## monoclinic FeIr4Rh3(010) slab (C2/m, no. 12), 5.4 Å thick film
r2SCAN results
work function: 4.89 eV